{"formula": "NiSe2", "sg": "C2/m", "xc": "PBEsol+DMFT", "maximum dynamically screened moment of a d shell in the paramagnetic state [Bohr magnetons]": 0.182, "maximum equal-time d-shell moment [Bohr magnetons]": 1.089, "quasiparticle mass renormalisation": 1.272}
{"formula": "chalcopyrite AgInSe2", "case": "ε_[001] = +1.6%, uniaxial", "experiment": "unstrained AgInSe2 (chalcopyrite, I-42d): refractive index 2.62 (at 10600 nm)", "xc": "evGW0@r2SCAN", "strong-absorption onset (α = 10 μm⁻¹) [eV]": 2.109, "reflectance at 589 nm [%]": 25.27, "index of refraction at 589 nm": 2.938, "k at 589 nm": 0.467, "index of refraction at 193 nm": 2.418, "k at 193 nm": 1.629}
{"formula": "Ti3HfC3", "sg": "Cmcm", "xc": "PBEsol", "mean density of states in a window of roughly ±0.4 eV centred on EF [states/eV per atom]": 0.397, "polycrystalline shear modulus in the Voigt-Reuss-Hill approximation [GPa]": 141.3, "modulus of elasticity (Hill average) [GPa]": 347.1, "Hill-averaged Poisson ratio": 0.228, "aggregate compressional wave velocity VP [km s⁻¹]": 7.478, "S-wave velocity of the polycrystalline material [km s⁻¹]": 4.437}
{"formula": "Al5Sb3Se3", "sg": "Pmm2", "case": "ε_[010] = +0.8%, uniaxial", "xc": "PBEsol", "V/N [Å^3/atom]": 28.2}